Formula; Space group; Functional; Result
α-V3S; -; r2SCAN+rVV10; "ρ_calc 6.19 g/cm³; energy above the convex hull of competing phases 22 meV atom⁻¹; E_coh 5.12 eV/atom; total density of states (TDOS) at E_F 0.75 per eV per atom"
LiTaMnAs; F-43m, #216; r2SCAN; "ρ_calc 10.41 g/cm³; E_coh 4.02 eV/atom"
Th5SiSb3; C2/m, #12; r2SCAN+rVV10; "ρ_calc 9.77 g/cm³; energy above the convex hull of competing phases 91 meV atom⁻¹; E_coh 5.87 eV/atom; total density of states (TDOS) at E_F 0.74 per eV per atom"
GaAlF6; C2/m, #12; r2SCAN+rVV10; "ρ_calc 3.48 g/cm³; energy above the convex hull of competing phases 24 meV atom⁻¹; E_coh 4.91 eV/atom"